r2SCAN gives Sc6ReO12 (R-3) a vibrational Helmholtz free energy at 50 K of 69 meV atom⁻¹, a vibrational Helmholtz free energy at 100 K of 68 meV atom⁻¹, a vibrational Helmholtz free energy at 200 K of 61 meV atom⁻¹, a vibrational Helmholtz free energy at 298 K of 46 meV atom⁻¹, a vibrational Helmholtz free energy at 600 K of -33 meV atom⁻¹ and a vibrational Helmholtz free energy at 1000 K of -194 meV atom⁻¹.
r2SCAN gives Ba2CrN3 (P-1) a vibrational Helmholtz free energy at 50 K of 58 meV atom⁻¹, a vibrational Helmholtz free energy at 100 K of 55 meV atom⁻¹, a vibrational Helmholtz free energy at 200 K of 41 meV atom⁻¹, a vibrational Helmholtz free energy at 298 K of 18 meV atom⁻¹, a vibrational Helmholtz free energy at 600 K of -88 meV atom⁻¹ and a vibrational Helmholtz free energy at 1000 K of -286 meV atom⁻¹.
r2SCAN predicts that Na2Sb2(C2O4)F6 (C2/c) has a vibrational Helmholtz free energy at 50 K of 72 meV atom⁻¹, a vibrational Helmholtz free energy at 100 K of 69 meV atom⁻¹, a vibrational Helmholtz free energy at 200 K of 56 meV atom⁻¹, a vibrational Helmholtz free energy at 298 K of 34 meV atom⁻¹, a vibrational Helmholtz free energy at 600 K of -67 meV atom⁻¹ and a vibrational Helmholtz free energy at 1000 K of -255 meV atom⁻¹.
r2SCAN+rVV10 gives Ba3Sb2S7 (C2/c) a vibrational Helmholtz free energy at 50 K of 30 meV atom⁻¹, a vibrational Helmholtz free energy at 100 K of 25 meV atom⁻¹, a vibrational Helmholtz free energy at 200 K of 3 meV atom⁻¹, a vibrational Helmholtz free energy at 298 K of -30 meV atom⁻¹, a vibrational Helmholtz free energy at 600 K of -173 meV atom⁻¹ and a vibrational Helmholtz free energy at 1000 K of -423 meV atom⁻¹.
r2SCAN+U predicts that MgV2O5 (Cmcm) has a vibrational Helmholtz free energy at 50 K of 76 meV atom⁻¹, a vibrational Helmholtz free energy at 100 K of 75 meV atom⁻¹, a vibrational Helmholtz free energy at 200 K of 68 meV atom⁻¹, a vibrational Helmholtz free energy at 298 K of 53 meV atom⁻¹, a vibrational Helmholtz free energy at 600 K of -24 meV atom⁻¹ and a vibrational Helmholtz free energy at 1000 K of -181 meV atom⁻¹.
r2SCAN gives SrZrSi2O7 (P21/c) a vibrational Helmholtz free energy at 50 K of 83 meV atom⁻¹, a vibrational Helmholtz free energy at 100 K of 82 meV atom⁻¹, a vibrational Helmholtz free energy at 200 K of 74 meV atom⁻¹, a vibrational Helmholtz free energy at 298 K of 59 meV atom⁻¹, a vibrational Helmholtz free energy at 600 K of -19 meV atom⁻¹ and a vibrational Helmholtz free energy at 1000 K of -175 meV atom⁻¹.
r2SCAN+rVV10 predicts that BiGaAl2S6 (C2/c) has a vibrational Helmholtz free energy at 50 K of 43 meV atom⁻¹, a vibrational Helmholtz free energy at 100 K of 39 meV atom⁻¹, a vibrational Helmholtz free energy at 200 K of 23 meV atom⁻¹, a vibrational Helmholtz free energy at 298 K of -3 meV atom⁻¹, a vibrational Helmholtz free energy at 600 K of -122 meV atom⁻¹ and a vibrational Helmholtz free energy at 1000 K of -339 meV atom⁻¹.
r2SCAN+rVV10 predicts that CaAg2F6 (P-1) has a vibrational Helmholtz free energy at 50 K of 43 meV atom⁻¹, a vibrational Helmholtz free energy at 100 K of 41 meV atom⁻¹, a vibrational Helmholtz free energy at 200 K of 27 meV atom⁻¹, a vibrational Helmholtz free energy at 298 K of 4 meV atom⁻¹, a vibrational Helmholtz free energy at 600 K of -109 meV atom⁻¹ and a vibrational Helmholtz free energy at 1000 K of -316 meV atom⁻¹.
r2SCAN+U predicts that FePO4·H2O (C2/c) has a vibrational Helmholtz free energy at 50 K of 138 meV atom⁻¹, a vibrational Helmholtz free energy at 100 K of 137 meV atom⁻¹, a vibrational Helmholtz free energy at 200 K of 131 meV atom⁻¹, a vibrational Helmholtz free energy at 298 K of 120 meV atom⁻¹, a vibrational Helmholtz free energy at 600 K of 60 meV atom⁻¹ and a vibrational Helmholtz free energy at 1000 K of -65 meV atom⁻¹.
r2SCAN+rVV10 gives Ba2LaInS5 (Cmc21) a vibrational Helmholtz free energy at 50 K of 29 meV atom⁻¹, a vibrational Helmholtz free energy at 100 K of 24 meV atom⁻¹, a vibrational Helmholtz free energy at 200 K of 3 meV atom⁻¹, a vibrational Helmholtz free energy at 298 K of -29 meV atom⁻¹, a vibrational Helmholtz free energy at 600 K of -171 meV atom⁻¹ and a vibrational Helmholtz free energy at 1000 K of -418 meV atom⁻¹.
r2SCAN gives AgMnCr4S8 (F-43m) a vibrational Helmholtz free energy at 50 K of 42 meV atom⁻¹, a vibrational Helmholtz free energy at 100 K of 40 meV atom⁻¹, a vibrational Helmholtz free energy at 200 K of 27 meV atom⁻¹, a vibrational Helmholtz free energy at 298 K of 4 meV atom⁻¹, a vibrational Helmholtz free energy at 600 K of -107 meV atom⁻¹ and a vibrational Helmholtz free energy at 1000 K of -313 meV atom⁻¹.
r2SCAN gives La3GaO6 (Cmc21) a vibrational Helmholtz free energy at 50 K of 53 meV atom⁻¹, a vibrational Helmholtz free energy at 100 K of 51 meV atom⁻¹, a vibrational Helmholtz free energy at 200 K of 39 meV atom⁻¹, a vibrational Helmholtz free energy at 298 K of 19 meV atom⁻¹, a vibrational Helmholtz free energy at 600 K of -82 meV atom⁻¹ and a vibrational Helmholtz free energy at 1000 K of -273 meV atom⁻¹.